mBEEF run on orthorhombic GaB4P4Sb [Imm2] (remark: doubtful: it includes the strain energy of another functional's geometry) finished: formation energy per atom = -0.1 eV per atom
Stillinger-Weber (force field) run on monoclinic cadmium mercury zinc telluride (Cd2HgZnTe4) [Cm] finished: bulk modulus B_0 = 45 GPa